DFT results

- monoclinic LaCoB5O10 (space group P21/c, monoclinic): r2SCAN+U formation energy per atom -2.77 eV per atom
- tetragonal CaY2MgO (space group P4/mmm, tetragonal): r2SCAN meta-GGA formation energy per atom -1.25 eV per atom